First-principles data

With HSE, we obtain for a (100)-oriented surface of strontium trisulfide (SrS3) in P-42_1m, #113 (film thickness 16.6 Å) an electron affinity of 3.5 eV.
With GGA-PBEsol, we obtain for ordered Cd0.8Hg0.2S0.8Te0.2(100) surface in Imm2, #44 (film thickness 4.2 Å) an electron affinity of 4.0 eV.